crystal, space group, theory, mean atomic volume [Å³/atom]
Y5C3, "R-3m, no. 166", r2SCAN+rVV10, 22